Within DD-PBE0 on HSE06 geometries, Cu$_{\mathrm{Ge}}$ in Ge (at the measured lattice, charge 0, spin 1/2, about Cs symmetry, nucleus: Ge with 4 Ge at 2.45 to 2.46 Å, 6.17 Å from the atom with the most spin, mean of 2 alike) (remark: probably depends on the cell's size; sensitive to the k-mesh; rough, as it's sensitive to the k-mesh; the isotropic part lacks core polarization) is found to have a ⁷³Ge isotropic HF parameter a of -2.99 MHz and a ⁷³Ge axial hyperfine parameter b (defined by A∥ = a + 2b) of -1.80 MHz.
Cd$_{\mathrm{Si}}$ in zinc-blende SiGe in #216 (an ordered alloy, charge 0, spin 1, about C3v symmetry, nucleus: Ge with 3 Si at 2.36 to 2.38 Å and 1 Cd at 2.60 Å, with the most spin, mean of 3 alike) was studied in HSE06 (remark: the ground state is unsure; probably depends on the cell's size; the isotropic part lacks core polarization), where its ⁷³Ge isotropic HF parameter a equals -11.5 MHz and its ⁷³Ge axial hyperfine parameter b (defined by A∥ = a + 2b) equals -6.61 MHz.